orthorhombic CuSiO3 in Pnma, #62 by r²SCAN+U → formation energy -2.11 eV/atom
orthorhombic CoNi2 in Pnma, #62 by r2SCAN → formation energy 0.00 eV/atom
rhombohedral Fe2AlVO6 in R3, #146 by HSE06 → formation energy -2.33 eV/atom
Ba2PdMoTe4 in P1 by r2SCAN → formation energy -1.17 eV/atom
Ag2RhHfO5 in P1 by r2SCAN → formation energy -1.57 eV/atom
BePtSe3 in R3m by r²SCAN+rVV10 → formation energy -0.60 eV/atom
orthorhombic HfMnSiH in Pnma, #62, no spin by r2SCAN → formation energy -0.45 eV/atom
tetragonal WFe6Si in P4/mmm, #123 by r2SCAN → formation energy -0.02 eV/atom
orthorhombic SrMg4O5 in Pmmn, #59, no spin by r2SCAN → formation energy -2.90 eV/atom
monoclinic WNF in P2_1/c, #14 by r2SCAN → formation energy -1.31 eV/atom
CuSe in P21/c by r²SCAN+rVV10 → formation energy -0.09 eV/atom; vs experiment: CuSe (α, P63/mmc): formation enthalpy = -0.205 eV/atom (298.15 K, direct synthesis calorimetry)
trigonal Fe3Co2Ir in P-3m1, #164 by r²SCAN+rVV10 → formation energy -0.19 eV/atom